| Crystal | Case | Method | Remark | Valence band edge of the top half of the slab, referenced to the vacuum level [eV] | Lowest unoccupied state in the upper half of the slab, referenced to the vacuum level [eV] |
|---|---|---|---|---|---|
| initially unpassivated, dimerized diamond (100) in the symmetric (2×1) structure, after adsorbing 7.9 chlorine atoms per nm² | 1.01 nm² cell | HSE06//r2SCAN+rVV10 | r2SCAN+rVV10 missed its lab check on level shifts; r2SCAN+rVV10's magnetism here may be an artefact | -7.08 | -3.59 |